| Compound | System | Method | Remark | Relative change in ideal tensile strength, (σ_max − σ_max(clean GB))/σ_max(clean GB) [%] |
|---|---|---|---|---|
| Pb substituting for Cu at the Σ9 (221)[1-10] symmetric tilt grain boundary in fcc Cu | one Pb atom per 0.39 nm² of boundary, pulled along its normal at 0 K with the lateral lattice held, 80-site bicrystal 5.1 Å across at its narrowest with boundaries 12 Å apart | RPBE | not checked against measurements; the boundary with Pb gave way in part first, so it may depend much on the loading steps | -29.1 |